DFT results

According to WC, ScInN2 (R-3m) (+0.75% biaxial strain in the (0001) plane) has an energy relative to the unstrained structure of 1.781 meV atom⁻¹ and a half-trace of the in-plane stress tensor (compression negative) of 3.253 GPa.
According to PBE+D3(BJ), WSTe (P-6m2, hexagonal) (+1% strain applied along the [1-100] axis) has an energy relative to the unstrained structure of 0.877 meV atom⁻¹ and a uniaxial tensile stress (negative in compression) of 1.531 GPa.
At the SevenNet-l3i5 (machine-learned potential) level, hcp Cu (P63/mmc, hexagonal) ((10-10) plane strained biaxially by +2.25%, remaining dimensions unchanged) shows an energy relative to the unstrained structure of 11.74 meV atom⁻¹ and a half-trace of the in-plane stress tensor (compression negative) of 6.584 GPa.
At the GGA-PBEsol level, Sr2FeTaO6 (P4/mmm, tetragonal) (-1.6% strain applied along the [100] axis) (remark: doubtful) shows an energy relative to the unstrained structure of 3.372 meV atom⁻¹ and a uniaxial tensile stress (negative in compression) of -5.541 GPa.
At the PET-OMAD-S (machine-learned potential) level, ordered GaAs0.6Sb0.4 (Cm, monoclinic) (ε_biax = -0.75% in the (001) plane) shows an energy relative to the unstrained structure of 0.848 meV atom⁻¹ and a half-trace of the in-plane stress tensor (compression negative) of -0.757 GPa.
At the rigid-ion Morse (force field) level, cubic BaTiO3 (Pm-3m, cubic) (-2.4% strain applied along the [111] axis) shows an energy relative to the unstrained structure of 7.329 meV atom⁻¹ and a uniaxial tensile stress (negative in compression) of -7.665 GPa.
According to GGA-PBEsol, Ag3Cu3Sn2 (Pmm2) (-1% biaxial strain in the (001) plane) (remark: doubtful) has an energy relative to the unstrained structure of 1.273 meV atom⁻¹.
According to GGA-PBE, a nanosheet of CaZnCl4 (biaxial strain ε∥ = +0.75%) has an energy relative to the unstrained structure of 0.306 meV atom⁻¹ and an average in-plane stress (tensile positive) of 0.287 N/m.